| formula | symmetry | system | functional | remark | result |
|---|---|---|---|---|---|
| Pt7AlGe2 | I4/mmm | Sn on the Ge site, 1 of 6 replaced | r2SCAN+SOC | - | near-Fermi-level density of states (DOS, window half-width ≈ 0.4 eV) 0.402 states/eV per atom |
| CuAl5 | Pmmm | - | GGA-PBEsol | - | bulk modulus 93 GPa |
| BaCuMnSe3 | Cmcm | (110)-oriented surface, 11.4 Å thin film | GGA-PBEsol | - | surface energy 0.38 J m-2 |
| Ca3Cu2O5 | Immm | (010)-oriented surface, 7.6 Å thin film | HSE06 hybrid DFT | - | calculated minimum direct band gap 0.665 eV |
| Zr2Ta3Ir | P63/mmc | - | OFR2 | - | near-Fermi-level density of states (DOS, window half-width ≈ 0.4 eV) 0.732 states/eV per atom |
| In2Al3Sb5 | I-4m2 | neutral Al on the Sb site (site 1 of 3), 30-atom simulation cell | vdW-DF-C09 | - | calculated largest gap near E_F 0.591 eV; calculated ε(lowest unoccupied) − ε(highest occupied) 0.000 eV |
| BaTlSb | P6_3mc | (10-10)-oriented surface, 8.4 Å thin film | GGA-PBEsol | - | surface energy 0.68 J m-2 |
| Y2PtAl | P4/mmm | (110) surface, 10.0 Å film | SG4 | doubtful: it includes the strain energy of another functional's geometry | surface energy 1.30 J m-2 |